DFT results

* clean Mo(110), surface Mo atom (bonded to 10 Mo, and to Si of the adsorbate; 0.1 Å below the adsorbate-free surface's top heavy atom) beside reacted Si2Cl6 (split into 2 × ClSi (on Mo) and 4 × Cl (on Mo)), adsorbed at an areal density of 0.89/nm²: r2SCAN on r2SCAN+rVV10 geometries (remark: other products may be lower) atoms-in-molecules (AIM) charge on Mo in the ground state 0.04 e, QTAIM charge of Mo in the presence of the core hole, including the hole's charge -0.45 e